Compound & Symmetry & Case & Functional & Remark & Result \\
\hline
platinum telluride (PtTe$_{5}$) & Cmmm & - & MS-B86bl & - & density of electronic states g(E) within roughly 0.2 eV on either side of the Fermi level 0.262 states/eV per atom \\
RhPtNiGa intermetallic & F-43m & (110) facet, 8.4 Å thick film & N12 & - & density of electronic states g(E) within roughly 0.2 eV on either side of the Fermi level 1.149 states/eV per atom; spin polarization near E$_{F}$ -49.72 %; largest on-site spin moment 0.572 μB \\
iridium boride (IrB$_{3}$) & P-6m2 & - & PET-OMAD-S (machine-learned potential) & - & atomic volume 8.4 Å³ per atom \\
MoAl$_{5}$ intermetallic & R-3c & Cd on the Mo site (Cd$_{Mo}$), 1-in-8 replacement & OFR2 & - & density of electronic states g(E) within roughly 0.4 eV on either side of the Fermi level 0.329 states/eV per atom \\
hafnium iron germanide (HfFe$_{2}$Ge) & Fm-3m & - & PBEsol & - & bulk modulus B 217 GPa \\
Ti$_{6}$InBi intermetallic & Amm2 & - & r2SCAN & - & density of electronic states g(E) within roughly 0.4 eV on either side of the Fermi level 1.191 states/eV per atom \\
magnesium aluminum selenide (MgAl$_{2}$Se$_{4}$) & R-3m & two-dimensional (2D) nanosheet, 2L & HSE03+SOC & - & E$_{vac}$ − E$_{CBM}$ 3.33 eV \\
In5N2P2Sb & I-4m2 & (100) surface, 7.8 Å film & r2SCAN & - & density of electronic states g(E) within roughly 0.2 eV on either side of the Fermi level 0.109 states/eV per atom \\
Hg2ZnSe3 & P3m1 & (11-20) surface, 4.2 Å film & HSE06 & - & ionization potential (IP) 6.04 eV \\
potassium zirconium tantalum oxide (K$_{2}$ZrTaO$_{6}$) & Fm-3m & - & HSE06 & - & density of electronic states g(E) within roughly 0.4 eV on either side of the Fermi level 0.398 states/eV per atom \\
Ta$_{6}$Mo$_{5}$Co intermetallic & Immm & neutral interstitial C atom (C$_{i}$), cell size N$_{atoms}$ = 24 & r²SCAN+rVV10 & - & density of electronic states g(E) within roughly 0.4 eV on either side of the Fermi level 0.560 states/eV per atom \\
Ti4C2O & C2/m & (001) surface, 9.2 Å film & HSE06 & doubtful: it includes the strain energy of another functional's geometry & γ$_{surf}$ 2.40 J m⁻² \\